With r2SCAN, we obtain for Ag2GaAlO4 [P-3m1] (at a temperature of 600 K) a cubic forces at classical thermal displacements percent of harmonic of 23, a four phonon percent of heat carrying phonons scattering of 17 and a tunnelling percent of conductivity of 4.